Computed values

We ran PBE0-D3(BJ) on the gas-phase reaction Zr(NHMe)(NMe2)3 → Zr(NMe2)3 + NHMe (remark: not checked against measurements) and found that its bond dissociation enthalpy (BDE) at 298 K is 370.3 kJ mol⁻¹ and its ΔS of reaction at T = 298 K and p = 1 bar is 162 J/(mol K).

We ran optB88-vdW//rev-vdW-DF2 on the reaction SiI3N(C(CH3)(NCH3))(CH3)* → Me-amd* + SiI3* on Sc/Si-terminated ScSi(010) (axes c < a < b) (Me-amd: N,N'-dimethylacetamidinate) (remark: the same calculation in rev-vdW-DF2 missed its lab check; it probably has a faster way to split; only an estimate, as no saddle converged; a reactant or product has no intact minimum) and found that its apparent activation energy relative to the gas-phase reactant is -1.99 eV.

When an O atom (bonded to 1 In, 1 Ga and 1 Zn; 1.75 Å from the defect) at an O vacancy holding two H (charge 0; as one H on metal and a hydroxyl; the missing O was bonded to 3 In; nearest metals In at 2.0 Å, In at 2.1 Å, In at 2.3 Å, Zn at 3.0 Å and Zn at 3.2 Å) in amorphous InGaZnO₄ is calculated with r²SCAN (remark: such values missed their lab check; a learned potential made the glass; it may ionize in a larger cell; includes a lasting rearrangement of the glass), the nuclear quadrupole coupling constant C_Q of ¹⁷O is 3.90 MHz and the quadrupolar asymmetry is 0.85.

We ran B2GP-PLYP-D3(BJ)//ωB97X-D3(BJ) on gaseous HfCl3(NC4H8) (name: trichloro(pyrrolidino)hafnium) (remark: not checked against measurements) and found that its vertical ionization energy is 9.03 eV, its adiabatic IE is 8.28 eV, its adiabatic EA is 0.48 eV and its vertical photodetachment energy of the anion is 1.54 eV.

We ran ωB97M(2)//PBE0-D3(BJ) on the gas-phase reaction SiH2Cl2 → SiCl2 + H2 and found that its enthalpy of reaction at 298 K is 147.3 kJ mol⁻¹.

We ran optB88-vdW//rev-vdW-DF2 on CH₃NCH₂ on Si-terminated NbSi₂(10-12) (remark: the same calculation in rev-vdW-DF2 missed its lab check on binding energies) and found that its ΔG of adsorption at 200 °C and a pressure of 10 Pa, harmonic adsorbate model is -0.43 eV, its ΔG of adsorption at 300 °C and a pressure of 10 Pa, harmonic adsorbate model is -0.15 eV and its ΔG of adsorption at 400 °C and a pressure of 10 Pa, harmonic adsorbate model is 0.13 eV.

When a freestanding HfO₂ membrane with (001) faces and 4 cation layers, derived from the tetragonal P42/nmc polymorph (Miller indices referred to a 3.6 × 3.6 × 5.2 Å cell, 2 H₂O adsorbed per 25 Å² surface cell on each side) is calculated with r2SCAN on r2SCAN+rVV10 geometries (remark: the same calculation in r2SCAN+rVV10 missed its lab check; the film left that phase as it relaxed, and what it became depends on the search), the average adsorption energy E_ads per H₂O molecule, referenced to the clean slab (negative if favourable) is -1.417 eV.

When an H atom (neighbours Zn at 1.74 Å (which has 4 O), In at 1.87 Å (5 O), In at 2.37 Å (5 O); nearest O at 2.60 and 2.63 Å) at an O vacancy holding one H (charge 0; as H on metal; the missing O was bonded to 2 In, 1 Ga and 1 Zn; nearest metals Zn at 1.9 Å, Ga at 2.0 Å, In at 2.1 Å, In at 2.2 Å and Ga at 3.7 Å) in amorphous indium gallium zinc oxide with an atomic ratio of In:Ga:Zn = 3:1:2 is calculated with LAK on r2SCAN geometries (remark: a learned potential made the glass; it may ionize in a larger cell; this form is never the stable one in HSE06), the atomic s spin population ρ_s in the PAW sphere is 0.014 electrons.

We ran transition-state theory on r2SCAN+rVV10 on the reaction HfCp(NMe2)3 → C11H22HfN3* + H* (by C-H scission; HfCp(NMe2)3 = (cyclopentadienyl)tris(dimethylamido)hafnium) at a full inhibitor layer of trimethoxy(phenyl)silane (bound by SiPh(OMe)3 → SiC9H13O3* + ½ H2; 1.3 per nm²), less one molecule per cell, on bare W(110) (1.48 nm² cell, gas at 10 Pa) (remark: not checked against measurements; an unconfirmed saddle; with estimated vibrations) and found that its Arrhenius activation energy E_a with the adsorbed state as initial state, T = 250 °C is 0.35 eV, its log10 of the forward prefactor in s⁻¹ at 250 °C, with the adsorbed state as the initial state is 13.1, its log10 of the forward rate constant from the adsorbed state (s⁻¹) at 250 °C is 9.7 and its log10 of the reaction probability at 250 °C is 0.0.

We ran BEEF-vdW on rescaled rev-vdW-DF2 geometries on substitutional N on one Si site 3.1 Å below the Si-terminated C54-TiSi₂(111) surface (unit cell with a < b < c, N leaves the site during geometry optimization) (remark: the same calculation in rev-vdW-DF2 missed its lab check on pure metals; the clean surface is partly reconstructed; a host atom moved far off its site; reference state: metastable, as a structure with a displaced host atom lies lower) and found that its segregation energy ΔE_seg referenced to a like site 4.4 Å beneath the surface (negative values favour this site) is -0.24 eV.

We ran r²SCAN on a freestanding [110]-oriented nanowire, 1.02 nm in diameter, of Cu [Fm-3m, #225] (18 atoms per period) and found that its average bond length change upon relaxation from the ideal cut is -1.1 % and its max. NW cross-sectional width (nucleus to nucleus) is 9.5 Å.

We ran scalar-relativistic r2SCAN on a neutral Mn atom interacting with a neutral Zr atom in vacuum (energetically most favorable electronic state identified) and found that its E_HOMO at R = 0.25 Å is -4.16 eV, its E_HOMO at R = 0.3 Å is -5.16 eV, its E_HOMO at R = 0.35 Å is -5.55 eV, its E_HOMO at R = 0.4 Å is -4.70 eV, its E_HOMO at R = 0.45 Å is -4.83 eV and its E_HOMO at R = 0.5 Å is -3.94 eV.